DFT results

BGGSe (BaGa2GeSe6) (P1), gap: HSE06, wavelength: 589, thickness: 500 | r2SCAN with independent particles and HSE06's gap, at 589 nm | refractive index at 589 nm, if that lies below the direct gap: 2.73 | birefringence at 589 nm, if that lies below the direct gap: 0.109
CaAl2Se2S2 (Cccm), gap: HSE06, wavelength: 589, thickness: 500 | r2SCAN with independent particles and HSE06's gap, at 589 nm | refractive index at 589 nm, if that lies below the direct gap: 2.31 | birefringence at 589 nm, if that lies below the direct gap: 0.134